DFT results

Crystal, Symmetry, Method, Heat of formation [eV per atom]
MgTaIr2, P4/mmm, PET-OMAD-S (machine-learned potential), -0.5
HgAlGaSe2, C2/m, r²SCAN, -0.6